Calculated properties

rev-vdW-DF2 predicts that an adlayer of NiCp on Ni/Si-terminated NiSi(010) (axes b < a < c) (slab cell with a surface area of 1.16 nm²) has a φ (coverage 0.9 nm⁻²) of 4.25 eV, an average net Bader charge on each adsorbate at 0.9 nm^-2 of -0.87 e, a φ (coverage 1.7 nm⁻²) of 4.10 eV, an average net Bader charge on each adsorbate at 1.7 nm^-2 of -0.62 e, a φ (coverage 2.6 nm⁻²) of 4.03 eV and an average net Bader charge on each adsorbate at 2.6 nm^-2 of -0.54 e.